DFT results

According to PBEsol ΔSCF on r2SCAN+rVV10 geometries, a surface Hf atom (bonded to 5 O, and to 2 F of the adsorbate; 1.1 Å below the adsorbate-free surface's top heavy atom) beside reacted NF3 (split into N (on O) and 3 × F (on Hf)) on clean (001)-oriented monoclinic HfO2 surface (coverage 0.95 per nm²) (remark: its lab check passed, but had no case like this; the surface is metastable, as it has a lower form; its calibration, in a metal, may not carry over; other products may be lower; less sure for a transition metal in a compound) has a Hf 4f7/2 core-level binding energy (CLBE, from the surface's pre-adsorption vacuum level, aligned to one measured peak) of 22.18 eV.